We ran SCAN+rVV10 on the (1 0 0) facet of hafnium tantalum silicide HfTaSi (P4/nmm, tetragonal) (7.6 Å thin film) and found that its work function is 4.3 eV.